Computed values

Calculations on H interstitial near the HfO2–Ge(001) interface (0.2 Å into the amorphous HfO2 from interface 1, the upper (001) face of Ge against HfO2, bonded to 1 O at charge +1, bonded to 1 O at charge -1) with HSE06 (remark: one site in one model; a metastable level; includes a wider rearrangement of the stack; the H stays a proton, with its electrons on the stack's own atoms; this method missed its lab check) yield an energy level above the valence band of germanium for a vertical change of charge state from 0 to -1 of 0.62 eV, a structural relaxation energy after vertical charging, q = 0 to q = -1 of 0.22 eV and a mass-weighted atomic displacement on charge capture or emission, ΔQ (0/-1) of 4.5 amu^½ Å.
With HSE06, we obtain for O interstitial near the Al2O3–Ge(001) interface (0.5 Å into the Ge from interface 2, the lower (001) face of Ge against Al2O3, bonded to 3 Ge at charge 0, bonded to 1 Al + 2 Ge at charge -2) (remark: one site in one model; one charge is only metastable; includes a wider rearrangement of the stack; the defect moves or rebonds away from this site; not converged with the cell's size; this method missed its lab check; includes rebonding) an energy level above the valence band of germanium for a vertical change of charge state from -1 to 0 of 0.40 eV, a structural relaxation energy after vertical charging, q = -1 to q = 0 of 0.47 eV and a mass-weighted atomic displacement on charge capture or emission, ΔQ (0/-1) of 27.4 amu^½ Å.